Crystal & Space group & Case & Method & Remark & Result \\
\hline
Li$_3$Mg$_3$Hg$_2$ & P$\bar{6}$m2 & Al incorporated on the Hg sublattice (site 2 of 2), 1 in 6 & PBEsol & doubtful & D(E) averaged from about 0.4 eV below to about 0.4 eV above E$_F$ 0.338 states/eV per atom \\
Si3C2Ge & Pmm2 & neutral Si vacancy (site 2 of 4), 24-atom cell & PBE & - & D(E) averaged from about 0.4 eV below to about 0.4 eV above E$_F$ 0.184 states/eV per atom \\
cubic ScN & - & neutral native N interstitial, 54-atom cell & PBE & - & D(E) averaged from about 0.4 eV below to about 0.4 eV above E$_F$ 0.084 states/eV per atom \\
Au & Im$\bar{3}$m & - & PBE & - & D(E) averaged from about 0.4 eV below to about 0.4 eV above E$_F$ 0.312 states/eV per atom \\
InGa$_2$Bi$_3$ & P3m1 & - & SCAN & - & D(E) averaged from about 0.4 eV below to about 0.4 eV above E$_F$ 0.160 states/eV per atom \\
SrCaRu2O6 & I-42m & - & PBE & - & D(E) averaged from about 0.4 eV below to about 0.4 eV above E$_F$ 0.535 states/eV per atom; spin polarization ratio near the Fermi energy -25.04 %; maximum local spin moment 0.900 μB \\
NbWMoSi$_6$ & I4mm & - & PBE & - & D(E) averaged from about 0.4 eV below to about 0.4 eV above E$_F$ 0.228 states/eV per atom \\
Pt$_2$Ni$_2$SiGe$_3$ & Pm & - & r²SCAN+rVV10 & - & D(E) averaged from about 0.4 eV below to about 0.4 eV above E$_F$ 0.319 states/eV per atom \\